First-principles data

lanthanum indium oxide LaInO3 (Pm-3m)
functional: r2SCAN meta-GGA
bulk modulus: 165 GPa

Cu15Zn4In (P4/mmm)
functional: r2SCAN meta-GGA
bulk modulus: 144 GPa